DFT results

DD-PBE0 on HSE06 geometries predicts that the C_i-O_i associate in 4H-silicon carbide (4H polytype, charge -1, spin 1/2, about Cs symmetry, nucleus: C with 1 C at 1.41 Å, 1 O at 1.42 Å and 2 Si at 1.83 to 1.84 Å, part of the defect, 1.41 Å from the atom with the most spin) has a ¹³C Fermi contact term a of -9.09 MHz, a b(¹³C) (where A∥ = a + 2b) of 9.68 MHz and a N↑ − N↓ in the atom's Voronoi cell of 0.074 electrons.
PBEsol on HSE06 geometries predicts that the C_Si-V_Si associate in diamond cubic silicon (Fd-3m) (charge -1, spin 1/2, about Cs symmetry, nucleus: C with 3 Si at 1.86 Å, part of the defect, 4.35 Å from the atom with the most spin) has a ¹³C Fermi contact term a of 5.95 MHz, a b(¹³C) (where A∥ = a + 2b) of 3.19 MHz and a N↑ − N↓ in the atom's Voronoi cell of 0.035 electrons.
DD-PBE0 on HSE06 geometries gives the C_Si-Cu_i associate in α-quartz silica (charge 0, spin 1/2, about C2 symmetry, nucleus: C with 2 O at 1.28 Å and 1 Cu at 1.91 Å, part of the defect, 1.91 Å from the atom with the most spin) a ¹³C Fermi contact term a of 290 MHz, a b(¹³C) (where A∥ = a + 2b) of 12.7 MHz and a N↑ − N↓ in the atom's Voronoi cell of 0.128 electrons.
r2SCAN on HSE06 geometries predicts that the V_C-V_C associate in cubic diamond (carbon) (charge +1, spin 1/2, about Cs symmetry, nucleus: C with 3 C at 1.49 to 1.51 Å, 3.1 Å from the atom with the most spin) (remark: may be spin-contaminated; in a test radical the isotropic part was over 25% off the all-electron value) has a ¹³C Fermi contact term a of -111 MHz and a b(¹³C) (where A∥ = a + 2b) of -32.8 MHz.
DD-PBE0 on HSE06 geometries predicts that the C_N-H_i associate in wurtzite aluminum nitride (charge -1, spin 1/2, about Cs symmetry, nucleus: C with 1 H at 1.76 Å and 4 Al at 1.91 to 1.96 Å, part of the defect, 1.76 Å from the atom with the most spin) (remark: this charge is never the stable one) has a ¹³C Fermi contact term a of 108 MHz, a b(¹³C) (where A∥ = a + 2b) of 22.8 MHz and a N↑ − N↓ in the atom's Voronoi cell of 0.243 electrons.
r2SCAN on HSE06 geometries gives C_O in baddeleyite-type hafnium oxide (charge +3, spin 1/2, on the O site with 3 Hf at a mean 2.08 Å, about C1 symmetry, nucleus: C with 2 O at 1.38 to 1.40 Å and 3 Hf at 2.31 to 2.63 Å, part of the defect and with the most spin) (remark: in a test radical the isotropic part was over 25% off the all-electron value) a ¹³C Fermi contact term a of 141 MHz and a b(¹³C) (where A∥ = a + 2b) of 62.2 MHz.
HSE06 gives the C_N-P_Si associate in β-silicon nitride (charge +1, spin 1/2, on the N site with 3 Si at a mean 1.73 Å, about Cs symmetry, nucleus: C with 1 P at 1.74 Å and 2 Si at 1.84 to 1.85 Å, part of the defect and with the most spin) a ¹³C Fermi contact term a of 67.1 MHz, a b(¹³C) (where A∥ = a + 2b) of 65.5 MHz, a N↑ − N↓ in the atom's Voronoi cell of 0.707 electrons, a s contribution to the site's PAW-sphere spin magnetisation of 0.022 electrons and a p-projected spin magnetization within the atom's PAW sphere of 0.365 electrons.
DD-PBE0 on HSE06 geometries predicts that the C_Al-N_O associate in α-alumina (charge -1, spin 1/2, about C1 symmetry, nucleus: C with 1 N at 1.38 Å and 2 O at 1.44 Å, part of the defect and with the most spin) (remark: this charge is never the stable one) has a ¹³C Fermi contact term a of 313 MHz, a b(¹³C) (where A∥ = a + 2b) of 77.1 MHz and a N↑ − N↓ in the atom's Voronoi cell of 0.654 electrons.